Simulation summary

amorphous In-Ga-Zn oxide (In:Ga:Zn = 3:1:1), Zn atom (neighbours O at 1.84, 1.93, 1.94 and 2.10 Å; nearest metal Ga at 2.89 Å; 2.39 Å from the defect) at an O vacancy (charge +2; the missing O was bonded to 1 In, 1 Ga and 1 Zn; nearest metals In at 2.1 Å, Ga at 2.1 Å, Zn at 2.4 Å, In at 3.2 Å and Ga at 3.3 Å) by LAK on r2SCAN geometries (remark: such values missed their lab check; a learned potential made the glass; the sign means little, as η is near 1) => ⁶⁷Zn quadrupolar coupling constant C_Q 29.6 MHz, quadrupolar asymmetry parameter η_Q 0.96
uncovered (110) face of molybdenum, band of the scissor of CH2 bonded to C and Ru (mixed with the C-C stretch of CH2 bonded to C and Ru; 2 modes per cell) at the reacting site after the step Ru(dmbd)(CO)3 → Ru(dmbd)(CO)2* + CO* (dmbd = 2,3-dimethylbutadiene), cell covering 1.1 square nanometres by r2SCAN+rVV10 (remark: not checked against measurements; the product may have lower forms) => out-of-plane IR intensity per cell 0.0 km/mol